Relaxed structures from a DFT study of the aqueous cleavage of the Ta-O bond of TaO(OH)2-OTaO(OH)2 (a cluster model of Ta2O5) by acid hydrolysis with H3O⁺; 3 further explicit waters, hydrolysis

They can include metastable forms and fragments. Learned potentials proposed many of the starting structures.

The products' complex (13 H, 11 O and 2 Ta atoms, charge +1, singlet), relaxed in B3LYP-D4 in a continuum of water:
26
pbc="F F F"
O 0.686 -1.202 -1.085
Ta -1.383 -1.441 -0.306
O -1.687 -2.284 -2.002
O -1.747 0.344 -0.729
O -0.613 -3.53 0.154
Ta 1.463 2.376 0.169
O 0.268 1.44 1.817
O 2.236 3.399 1.624
O 2.249 3.416 -1.252
O -0.393 2.573 -0.537
O 2.126 0.748 -0.1
O -0.448 -1.078 1.38
O -3.087 -1.919 0.45
H -3.398 -1.637 1.324
H -0.06 0.506 1.663
H -0.028 -3.709 0.909
H 2.633 3.055 -2.065
H -0.467 1.947 2.198
H -0.501 3.123 -1.329
H -1.244 1.215 -0.668
H 0.787 -1.184 -2.05
H 1.261 -0.462 -0.708
H 2.636 2.996 2.411
H -0.307 -4.095 -0.575
H -1.256 -3.014 -2.47
H 0.276 -1.582 1.779

The reactants' complex (13 H, 11 O and 2 Ta atoms, charge +1, singlet), relaxed in B3LYP-D4 in a continuum of water:
26
pbc="F F F"
O 1.558 0.606 1.475
Ta -0.569 0.691 2.107
O -0.023 2.251 3.089
O -0.124 -0.622 3.428
O -0.775 -0.517 0.583
Ta -0.231 -0.98 -1.18
O -1.983 -1.475 -1.834
O 0.459 -1.266 -3.348
O 1.73 -0.572 -0.838
O 0.273 -2.859 -1.018
O -0.303 0.917 -1.806
O -2.43 0.802 2.518
O -0.711 2.165 0.466
H 0.383 3.096 2.846
H 0.762 -0.952 3.639
H 0.064 -0.671 -4.007
H 1.756 0.186 0.573
H -2.298 -1.998 -2.584
H -0.547 1.822 -0.468
H 1.17 -3.218 -0.967
H 0.382 1.325 -2.355
H 2.097 1.407 1.564
H -3.141 0.271 2.124
H 0.365 -2.166 -3.704
H 2.406 -1.265 -0.855
H -0.271 3.025 0.553
